{"formula": "rhombohedral MgGa2SiO6", "sg": "R3", "xc": "DFT (PBEsol)", "harmonic mean of the directional hole effective masses [m₀]": 1.802, "median optical transition energy E_med [eV]": 10.83}